Calculated properties

With GGA-PBEsol, we obtain for triclinic Mg2CuAs2O8 (P-1, No. 2) a net magnetic moment μ of 0.08 μB per atom.

With r2SCAN+SOC, we obtain for a neutral Zr vacancy (next to 3 C and 3 N) in Zr7C2N5 (P-1) (28-atom cell, from the pure elements) (remark: doubtful: it includes the strain energy of another functional's geometry) a formation energy of 4.95 eV.

Calculations on ruthenium at the silicon position in fluorite-type NiSi2 (site fraction 1/16) with OFR2 yield an electronic density of states near the Fermi level (within about 0.4 eV) of 0.367 states/eV per atom.

Calculations on rhombohedral Nb2Sb12Te21 (R-3, No. 148) (well-separated dopants) with GGA-PBEsol yield a cell spin magnetic moment of 0.000 μ_B and a largest local spin magnetic moment μ_spin of 0.000 μ_B.

With r²SCAN, we obtain for magnesium at the silver position in monoclinic RbAgHgSe2 (C2/m, No. 12) (site fraction 1/6) a length of lattice vector a of 13.85 angstrom, a b of 4.499 angstrom, a unit-cell edge length c of 10.07 angstrom, an average nearest-neighbor distance at the 6-coordinate dopant site of 2.886 angstrom and a change in average atomic volume of 0.747 %.

With GGA-PBEsol, we obtain for a neutral hydrogen interstitial in orthorhombic Ba3Au (Cmcm, No. 63) (periodic cell with 24 atoms) an electronic density of states near the Fermi level (within about 0.4 eV) of 1.135 states/eV per atom.

With r²SCAN, we obtain for a monoclinic Ni2Ge3O8(110) slab (C2/m, No. 12) (14.6 Å thick layer) an ionization potential (IP) of 6.60 eV.

Calculations on rhombohedral SrLa2RuO6 (R-3, No. 148) with PBEsol+DMFT yield a largest persistent d-electron local moment in the paramagnet of 1.736 μ_B and a maximum short-time (τ = 0) d-shell moment of 2.088 μ_B.